Task: estimate the MACE-MPA-0+D3(BJ) (machine-learned potential) result for Sr2BiVO6 (I4/m).
Answer: min. optical phonon freq. at Γ (imag. as negative) -81.91 1/cm

Experiment gives Mg2SiO4 (forsterite, Pnma) at ambient pressure a refractive index of 1.63 (at 589 nm, anisotropic crystal).
Task: estimate the DFT (PBEsol) result for forsterite (Mg2SiO4) (pressurized to 3 GPa).
Answer: min. optical phonon freq. at Γ (imag. as negative) 103.2 1/cm, average high-frequency dielectric constant 2.871 and direction-averaged n(0) 1.694

Task: estimate the PBE+D3(BJ) result for WSSe (Pm) (-2.4% biaxial strain in the (001) plane).
Answer: min. optical phonon freq. at Γ (imag. as negative) 28.62 1/cm

Q: What does MACE-MPA-0 (machine-learned potential) give for Ba2SrTi3O9 (Cmmm)?
A: The min. optical phonon freq. at Γ (imag. as negative) is -200.6 1/cm.

Task: estimate the PET-OMat-S (machine-learned potential) result for Ba3CaMn4O12 (P-3m1) (remark: not the ground state).
Answer: min. optical phonon freq. at Γ (imag. as negative) -202.8 1/cm

Q: What does MACE-MPA-0 (machine-learned potential) give for LaIrGe3 (I4mm) (pressurized to 4 GPa)?
A: The min. optical phonon freq. at Γ (imag. as negative) is 88.26 1/cm.

Task: estimate the PBE+D2 result for TiS2 (P-3m1).
Answer: min. optical phonon freq. at Γ (imag. as negative) 139.5 1/cm

Q: What does PET-OMat-S (machine-learned potential) give for ordered Ta0.5Nb0.5Sb (Cm)?
A: The min. optical phonon freq. at Γ (imag. as negative) is 71.23 1/cm.